First-principles data

At the PBEsol level, the (110) surface plane of NaSi2N3 (No. 36) (d_slab = 14.3 Å) shows a mean nearest-neighbour distance of 1.815 Å, a slab thickness between the outermost nuclei of 13.32 Å and a minimum distance between any two atoms of 1.648 Å. At the PET-OMat-S (machine-learned potential) level, the (100) surface of ScSnSe2I (I-4m2) (6.8 Å film) shows a surface formation energy of 0.25 J m⁻². According to WC, the (010) surface plane of dilead trioxide (Pb2O3) (No. 14) (d_slab = 11.5 Å) has a valence band maximum below the vacuum level of 5.11 eV. At the r2SCAN level, the (110) surface of TiCo2Be (Fm-3m) (7.9 Å film) (remark: doubtful: it includes the strain energy of another functional's geometry) shows a surface formation energy of 2.88 J m⁻². At the PET-OMat-S+D3(BJ) (machine-learned potential) level, a Te dopant on a S site in W2SSe3 (No. 156) (on 1 of 4 sublattice sites) shows a substitution energy of 1.31 eV. At the PET-OMat-S (machine-learned potential) level, PtPdSi2 (Pm) shows a shear modulus (VRH average) of 64.38 GPa, a Hill Young's modulus EH of 169.9 GPa and a Γ-point frequency of the computational cell's topmost phonon branch of 393.3 1/cm. At the PBEsol level, HfVO4 (No. 7) shows a magnetic moment per atom of 0.17 μB/atom. According to r2SCAN, Cu2Al3 (No. 139) has a DOS within ~0.2 eV of EF of 0.321 states/eV per atom. According to WC, a neutral La monovacancy (site 2 of 2) in SrLa2P2Cl2 (No. 9) (28-atom supercell, referenced to the pure elements) (remark: doubtful: it includes the strain energy of another functional's geometry) has a ΔEf of 4.02 eV. According to HSE06, an Al dopant on an Y site in A-type yttrium(III) oxide (on 1 of 18 sublattice sites) has a theoretical largest Eg near the Fermi energy of 5.807 eV and a theoretical E_gap (HOMO-LUMO) of 5.807 eV. In the lab, undoped Y2O3 (Ia-3) shows a band gap of 5.6 eV (approximate value). At the PBE+D3(BJ) level, CdZn3Se2Te2 (No. 35) shows an electron effective mass m* of 0.07 m₀. At the PBE level, a Mo dopant on a Ta site in ZrTaC2 (No. 123) (-1.6% biaxial strain in the (001) plane, 1/8 doping) shows an a-axis lattice constant of 3.193 Å, a c of 4.591 Å, an avg. dopant–NN distance (6 neighbors) of 2.302 Å and a change in cell volume per atom of -0.158 %. At the LDA level, 1T-titanium(IV) selenide shows a DOS within ~0.4 eV of EF of 0.339 states/eV per atom. At the PET-OMAD-S (machine-learned potential) level, ZrTiN (Cmmm) shows a cell volume per atom of 13.8 Å³/atom. According to PBE, the (010) surface plane of AuCuSn2 (No. 44) (d_slab = 10.5 Å) (remark: doubtful: it includes the strain energy of another functional's geometry) has a surface formation energy of 0.89 J m⁻². According to MACE-MPA-0 (machine-learned potential), TaSi (No. 225) has a bulk modulus of 114 GPa. At the r2SCAN level, the (110) surface plane of alpha-elemental tin (No. 227) (H-passivated thin film, t = 7.1 Å) shows an electron affinity χ of 3.74 eV. According to PBE, a Li dopant on a Mg site (site 1 of 2) in Mg2TiGeO6 (No. 146) (on 1 of 8 sublattice sites) has a substitution energy of 3.55 eV. At the TPSS level, YAlSc4In2N8 (No. 12) shows a harmonic average of the effective mass of holes over crystal directions of 0.476 m₀. At the PBE0@PBE level, the (010) surface plane of Ga2AlP3 (No. 44) (d_slab = 17.5 Å) shows a theoretical minimum vertical band gap of 3.154 eV. At the HSE06@PBE level, the (10-11) surface of In2S3 (R-3c) (8.2 Å film) shows an electron affinity χ of 5.12 eV. At the WC level, a B dopant on a Si site (site 2 of 4) in Si6CGe5 (No. 25) (on 1 of 12 sublattice sites) (remark: doubtful) shows a total magnetic moment per cell of 0.013 Bohr magnetons and a maximum atom-resolved spin moment of 0.004 Bohr magnetons. At the optB86b-vdW level, an Y dopant on a Ca site in orthorhombic calcium dihydride (on 1 of 8 sublattice sites) (remark: doubtful: it includes the strain energy of another functional's geometry) shows a substitution energy of 0.67 eV. According to PBEsol, Ta2NbN3 (No. 143) has an a-axis lattice constant of 5.188 Å and a c of 5.787 Å.